Benchmark for MnTa2O6 (P42/mnm)

Lattice constant c
- lab: 9.31 Å (trirutile)
- calculated, DFT (PBEsol): 9.238 Å
- calculated, PBE+U: 9.383 Å

Lattice constant a
- lab: 4.773 Å (trirutile)
- calculated, DFT (PBEsol): 4.757 Å
- calculated, PBE+U: 4.835 Å